PBE predicts that a nanosheet of CuCl2 (+3% in-plane uniaxial strain perpendicular to the shortest lattice vector, other dimensions fixed) has a mean nearest-neighbour distance of 2.276 Å, an out-of-plane distance between the outermost atoms of 2.753 Å, a minimum first-shell distance around Cu of 2.276 Å and a maximum distance from Cu to its first-shell neighbors of 2.276 Å.
PBE gives RbKSn2O3 (R-3m) (ε_biax = -0.5% in the (0001) plane) a lowest q = 0 optical phonon frequency ν_opt (minus sign if imaginary) of -64.45 1/cm.
MACE-MPA-0 (machine-learned potential) predicts that SbSi2TaO8 (I-4m2) (remark: without LO-TO splitting) has a highest-frequency Γ mode without LO–TO splitting of 962 1/cm.
r²SCAN gives InSe (P6_3/mmc) (remark: doubtful) an average vF of 6.365 10⁵ m/s.
HSE06 gives Mg3ZnF8 (Imm2) a calculated bandgap of 7.9 eV.
LDA gives SiNi3 (Pm-3m) (remark: doubtful) a DOS within ~0.2 eV of EF of 0.444 states/eV per atom.
PBE predicts that a nanosheet of HfZrSe2Te2 (biaxially strained in plane by +3.6%) has a mean nearest-neighbour distance of 2.779 Å, an out-of-plane distance between the outermost atoms of 3.235 Å, a minimum first-shell distance around Se of 2.694 Å and a maximum distance from Se to its first-shell neighbors of 2.725 Å.
WC gives rock salt HfN (Fm-3m) a DOS within ~0.2 eV of EF of 0.302 states/eV per atom and an average vF of 10.97 10⁵ m/s.
MACE-MPA-0 (machine-learned potential) gives double perovskite LiLa2TaO6 a formation energy of -3.3 eV atom⁻¹.
PBEsol gives Cs2Au2Br5F (Fmm2) (remark: doubtful: it includes the strain energy of another functional's geometry) a formation energy of -1.1 eV atom⁻¹.
PET-OMat-S (machine-learned potential) predicts that Mg2ZnO3 (P-3m1) ((0001) plane strained biaxially by +1.5%, remaining dimensions unchanged) has a strain energy Es of 5.070 meV/atom and a mean in-plane stress σ∥ (positive = tensile) of 5.362 GPa.
PBE+D3(BJ) gives InGaSSe (R3m) (+3% uniaxial deformation along [11-20]) an electron effective mass m* of 0.11 mₑ.